{"compound": "Fe3MnV6", "space_group": "#166", "method": "r²SCAN", "bulk modulus [GPa]": 132}
{"compound": "HfZn2", "space_group": "#194", "method": "PBEsol", "bulk modulus [GPa]": 125}